Compound, Case, Functional, Remark, Result
an N vacancy near the interface of SiO2 on the polar faces of GaN, "3.9 Å into the GaN from interface 1, the Ga face, (0001), of GaN against SiO2, at a site bonded to 4 Ga, Fermi level at the VBM of GaN, against N2 molecules", DFT-r2SCAN, one site in one model; not checked against measurements, formation energy of the defect with charge q = +2 1.88 eV; formation energy of the defect with charge q = +1 1.84 eV; formation energy of the defect with charge q = 0 4.07 eV; formation energy of the defect with charge q = -1 6.44 eV
interstitial H in a non-crystalline In-Ga-Zn mixed oxide (In:Ga:Zn = 2:1:3 by moles of metal), "averaged over sites, Fermi level at EC, chemical potential from ½H2", HISS, "a learned potential made the glass; not checked against measurements; some of its traps are shallow in r2SCAN, and may ionise in a larger cell", formation energy at charge -1 0.44 eV
CH2CHCH2 adsorbate on the silicon-terminated (111) face of CoSi2 already covered by 16.1 additional silicon atoms per square nanometer, in-plane cell area 1.12 nm², optB88-vdW//rev-vdW-DF2, the same calculation in rev-vdW-DF2 missed its lab check on clean surfaces, formation energy with CH4(g) and H2(g) as reference states 1.98 eV; ΔΔE_ads vs. clean surface (positive = weaker binding) -0.55 eV
interstitial O near the interface of amorphous HfO2 on amorphous In3GaZn2O8, "2.8 Å into the amorphous HfO2 from interface 1, bonded to 3 Hf + 1 O at charge +2, bonded to 3 Hf at charge -2, Fermi level at the VBM of amorphous In3GaZn2O8, against O2 molecules", HISS, one site in one model; the defect moves or rebonds away from this site; not checked against measurements, formation energy of the defect with charge q = +2 0.45 eV; formation energy of the defect with charge q = 0 0.65 eV
Rh(211) with adsorbed cyclo-C(CH2CH3)(O)CHCHCHCH, -, optB88-vdW//rev-vdW-DF2, the same calculation in rev-vdW-DF2 missed its lab check, "formation energy referenced to gas-phase CH4, H2O and H2 5.46 eV"
"SiBr2I* on TiSi2(131) (C54 phase, Si/Ti termination, cell with a < b < c)", -, RPBE//rev-vdW-DF2, "the same calculation in rev-vdW-DF2 missed its lab check; some starts fell apart, so it may be short-lived", "E_f (vs. HBr(g), SiH4(g), HI(g), H2(g)) -3.38 eV"
CH2CCC/Ru(0001), -, optB88-vdW//rev-vdW-DF2, the same calculation in rev-vdW-DF2 missed its lab check, formation energy with CH4(g) and H2(g) as reference states 4.62 eV
O vacancy near the interfaces of Hf0.5Zr0.5O2 over SiO2 on Si(001), "3.7 Å into the amorphous Hf0.5Zr0.5O2 from interface 3, the second interface of SiO2 with Hf0.5Zr0.5O2, at a site bonded to 2 Hf + 1 Zr, Fermi level at the VBM of Si, against O2 molecules", HISS, one site in one model; not checked against measurements, formation energy of the defect with charge q = 0 6.60 eV
Al(CH3)2Cp adsorbed on Al-terminated γ-TiAl(110), -, RPBE//rev-vdW-DF2, "the same calculation in rev-vdW-DF2 missed its lab check; some starts fell apart, so it may be short-lived", "formation energy (against Al(CH3)2Cp(g)) 0.12 eV; E_f [reference phases: Al(s), CH4(g), H2(g)] 7.93 eV"
Mo(110) with adsorbed cyclo-C(CH)CHCHCHCHCH, -, RPBE//rev-vdW-DF2, the same calculation in rev-vdW-DF2 missed its lab check, formation energy with CH4(g) and H2(g) as reference states 7.46 eV
Ni(CH2CHCH2)(CH2CHCH) adsorbate on Ni-terminated δ-Ni2Si(100) (lattice axes b < a < c), -, r²SCAN+rVV10//rev-vdW-DF2, the same calculation in rev-vdW-DF2 missed its lab check, "E_f [reference phases: Ni(s), CH4(g), H2(g)] 5.29 eV"
N on O's site in amorphous In-Ga-Zn oxide (In:Ga:Zn = 5:1:6), "at an O site originally bonded to Zn at 2.02 Å, Zn at 2.03 Å, In at 2.17 Å, In at 2.19 Å, Fermi level at the conduction band minimum, against ½N2 and ½O2", DD-PBE0, "a learned potential made the glass; not checked against measurements, and a related check on crystals missed; a single hole may be bound too weakly; one site in one model", formation energy at charge 0 4.73 eV
"surface-bound Mo(NH3)Br on (001)-oriented, Mo/N-terminated beta-phase Mo2N", -, rev-vdW-DF2, this method missed its lab check, "reaction energy to form it from solid molybdenum and gaseous HBr, NH3 and H2 -1.71 eV"
"oxygen interstitial defect in a-In-Zn-O, In/Zn = 5/1", "site whose q = 0 relaxed structure is a peroxide, In–O distances 2.16 and 2.24 Å to one O and 2.16 and 2.28 Å to its partner, n-type limit with EF at the CBM, ½O2 reservoir", HSE06 (relaxed in HSE06), "a learned potential made the glass; not checked against measurements, and a related check on crystals missed; one site in one model; includes a lasting rearrangement of the glass", formation energy at charge -1 0.62 eV; formation energy at charge -2 -0.17 eV
CH2C(CH2)N/NiSi2(111) (Si-terminated), -, rev-vdW-DF2, this method missed its lab check, "formation energy referenced to gas-phase CH4, NH3 and H2 2.84 eV"
O-site vacancy in 1:1 In:Zn amorphous oxide (cation atomic ratio), "averaged over sites, Fermi level at EC, chemical potential from ½O2", DD-PBE0, "a learned potential made the glass; not checked against measurements; some of its traps are shallow in r2SCAN, and may ionise in a larger cell", formation energy at charge 0 3.15 eV